DFT results

GGA-PBE predicts that In2PSb (#25) has a heat of formation of -0.13 eV per atom.
PET-OMat-S (machine-learned potential) gives MoSi2C3 (#156) a heat of formation of 0.04 eV per atom.
PET-OMat-S (machine-learned potential) gives TiTaGeSi3 (C222) a heat of formation of -0.45 eV per atom.
GGA-PBE gives Si3P4 (#159) (remark: doubtful: it includes the strain energy of another functional's geometry) a heat of formation of 0.00 eV per atom.